{"formula": "WVTe₄", "sg": "P6̄m2", "xc": "PBEsol+SOC", "largest spin moment on one atom [μB]": 0.901, "largest orbital moment on one atom, in size [μB]": 0.003}
{"formula": "Fr₂LuAgI₅Br", "sg": "I4mm", "xc": "PET-MAD-S 1.6 (machine-learned potential)", "highest zone-centre vibration of the computed cell [cm⁻¹]": 157.6, "energy of mixing from Fr2LuAgBr6 and Fr2LuAgI6 in the Fm-3m structure [meV/atom]": 3.767}
{"formula": "AsSeBr", "sg": "P6₃mc", "xc": "PET-OMat-S+D3(BJ) (machine-learned potential)", "elastic constant C44 [GPa]": 7.24, "Poisson's ratio (Hill average)": 0.255}
{"formula": "Ru₂Al₃", "sg": "I4/mmm", "case": "shear strain of +3.38% between the [100] and [001] directions", "xc": "PBEsol", "lowest optical phonon at the zone centre (negative if imaginary) [cm⁻¹]": 143.2}